DFT results

trigonal GeSi5 (No. 156), (11-20) face, 7.8 Å layer with hydrogen surface passivation
functional: HSE06@PBE
EA: 3.24 eV

rhombohedral NbTaLiNaO6 (No. 146)
functional: GGA-PBEsol
remark: doubtful
conduction-band effective mass: 2.89 mₑ